DFT results

compound & symmetry & case & method & remark & lowest zone-center optical phonon frequency (negative if imaginary) [cm^-1] \\
\hline
tetragonal Ag1 La1 O1 Se1 & P4/nmm & -2% uniaxial strain along [001] & vdW-DF2 & doubtful: the cell isn't fully relaxed & 16.43 \\
wurtz-kesterite Cu$_2$ZnSiS$_4$ & - & - & PET-OMat-S (machine-learned potential) & - & 65.11 \\